First-principles data

Task: estimate the r2SCAN+D3(BJ)-ATM result for a neutral N vacancy (next to 6 Ti) in HfZrTi4N6 (space group P-1) (24-atom cell).
Answer: density of states within about 0.4 eV of the Fermi energy 0.394 states/eV per atom

Task: estimate the PBEsol result for tetragonal MnFePtNi₉ (space group P4mm, no. 99).
Answer: density of states within about 0.4 eV of the Fermi energy 1.143 states/eV per atom, spin polarization near the Fermi level -42.25 % and maximum site-projected spin moment 3.254 Bohr magnetons

Task: estimate the LDA result for Zr3CN (space group R3c).
Answer: density of states within about 0.4 eV of the Fermi energy 0.620 states/eV per atom

Q: What does PBEsol give for a N-for-O substitution (site 4 of 4) in orthorhombic Re₂MoO₉ (space group Cmmm, no. 65) (1 in 18)?
A: The density of states within about 0.4 eV of the Fermi energy is 0.229 states/eV per atom.

Task: estimate the PBEsol result for tetragonal SrAgNiAs₂ (space group I-4m2, no. 119) (under +2% of biaxial strain in the (001) plane).
Answer: density of states within about 0.4 eV of the Fermi energy 0.395 states/eV per atom

Task: estimate the r2SCAN result for an In-for-Si substitution (10-fold site) in monoclinic TiTaGe₂Si₂ (space group C2, no. 5) (12.5% In).
Answer: density of states within about 0.4 eV of the Fermi energy 0.286 states/eV per atom

Q: What does LDA give for a neutral missing S atom (site 1 of 3) in trigonal Sn₂S₃Te (space group P3m1, no. 156) (24-atom cell)?
A: The density of states within about 0.4 eV of the Fermi energy is 0.287 states/eV per atom.

Q: What does MS2 give for a N-for-C substitution (next to 4 Si) in hexagonal TaSiC₂ (space group P6₃mc, no. 186) (12.5% N)?
A: The density of states within about 0.4 eV of the Fermi energy is 0.297 states/eV per atom.

Task: estimate the AM05 result for Zn2C (space group Pnnm).
Answer: density of states within about 0.4 eV of the Fermi energy 0.099 states/eV per atom

Task: estimate the LDA result for an Ag-for-Al substitution in tetragonal AlCu (space group P4/mmm, no. 123) (1 in 16).
Answer: density of states within about 0.4 eV of the Fermi energy 0.257 states/eV per atom

Q: What does PBE give for a neutral Sc vacancy in rock-salt ScP (space group Fm-3m) (32-atom cell)?
A: The density of states within about 0.4 eV of the Fermi energy is 0.252 states/eV per atom.

Q: What does r2SCAN+rVV10+SOC give for trigonal Hf₂SSe₂Te (space group P3m1, no. 156) (remark: doubtful)?
A: The density of states within about 0.4 eV of the Fermi energy is 0.128 states/eV per atom.

Q: What does PBE give for Fe substituting for Co in TiCoNiSi6 (space group P3m1) (1 in 4)?
A: The density of states within about 0.4 eV of the Fermi energy is 0.323 states/eV per atom.

Task: estimate the PBE result for tetragonal RuNi₂AgAl₄ (space group P4/mmm, no. 123).
Answer: density of states within about 0.4 eV of the Fermi energy 0.443 states/eV per atom

Task: estimate the PBE result for neutral Au on the Sc site in hexagonal ScAu₃ (space group P6₃/mmc, no. 194) (24-atom cell).
Answer: density of states within about 0.4 eV of the Fermi energy 0.483 states/eV per atom

Q: What does PBEsol give for a Sb-for-Sn substitution in rhombohedral AgSnSe₂ (silver tin diselenide) (space group R-3m, no. 166) (1 in 7)?
A: The density of states within about 0.4 eV of the Fermi energy is 0.264 states/eV per atom.

Q: What does r2SCAN give for orthorhombic Ti₂TaNiPd₂Ge₃ (space group Amm2, no. 38)?
A: The density of states within about 0.4 eV of the Fermi energy is 0.546 states/eV per atom.

Q: What does AM05 give for InGaBAs3 (space group P3m1)?
A: The density of states within about 0.4 eV of the Fermi energy is 0.071 states/eV per atom.

Q: What does PBEsol+SOC give for TiWSn4 (space group Fdd2)?
A: The density of states within about 0.4 eV of the Fermi energy is 0.572 states/eV per atom.

Task: estimate the r2SCAN result for a P-for-S substitution (next to 1 Nb and 2 W) in orthorhombic Nb₂WMoS₈ (space group Pmm2, no. 25) (1 in 16).
Answer: density of states within about 0.4 eV of the Fermi energy 0.442 states/eV per atom

Task: estimate the PBEsol result for a Hf-for-Zr substitution in hexagonal Zr₂AlN (space group P6₃/mmc, no. 194) (6.25% Hf).
Answer: density of states within about 0.4 eV of the Fermi energy 0.371 states/eV per atom

Q: What does r2SCAN give for an In-for-Sn substitution in rhombohedral SnCoO₂ (space group R-3m, no. 166) (1 in 7)?
A: The density of states within about 0.4 eV of the Fermi energy is 0.142 states/eV per atom.

Task: estimate the optB88-vdW result for rhombohedral Ti₄CN₃ (space group R-3m, no. 166).
Answer: density of states within about 0.4 eV of the Fermi energy 0.378 states/eV per atom

Q: What does PBE give for a Sb-for-vanadium substitution in rhombohedral VNbCN (space group R3m, no. 160) (14.3% Sb)?
A: The density of states within about 0.4 eV of the Fermi energy is 0.470 states/eV per atom.

Task: estimate the LAK result for a Bi-for-Re substitution in cubic BaReO₃ (space group Pm-3m, no. 221) (25% Bi) (remark: doubtful).
Answer: density of states within about 0.4 eV of the Fermi energy 0.472 states/eV per atom

Task: estimate the PBEsol result for a Sc-for-Sr substitution in hexagonal SrCuSb (space group P6₃/mmc, no. 194) (12.5% Sc).
Answer: density of states within about 0.4 eV of the Fermi energy 0.384 states/eV per atom

Task: estimate the r2SCAN result for a Zr-for-Li substitution in CsCl-type LiHg (1 in 16).
Answer: density of states within about 0.4 eV of the Fermi energy 0.373 states/eV per atom

Q: What does optB88-vdW give for a vanadium-for-W substitution in orthorhombic WMoN₂ (space group Pmm2, no. 25) (1 in 8)?
A: The density of states within about 0.4 eV of the Fermi energy is 0.549 states/eV per atom.

Task: estimate the PBE result for a neutral O interstitial in Sr4PtAu3As4 (space group P63/mmc) (24-atom cell).
Answer: density of states within about 0.4 eV of the Fermi energy 0.168 states/eV per atom

Task: estimate the r2SCAN result for monoclinic Ta₂MoC₃ (space group C2/m, no. 12).
Answer: density of states within about 0.4 eV of the Fermi energy 0.385 states/eV per atom

Q: What does PBE give for a neutral C interstitial in AlB2-type YB2 (space group P6/mmm) (under -1% of biaxial strain in the (0001) plane, 36-atom cell)?
A: The density of states within about 0.4 eV of the Fermi energy is 0.312 states/eV per atom.

Q: What does PBEsol give for Zn substituting for Al in SrAl2Si2 (space group P-3m1) (1 in 12)?
A: The density of states within about 0.4 eV of the Fermi energy is 0.186 states/eV per atom.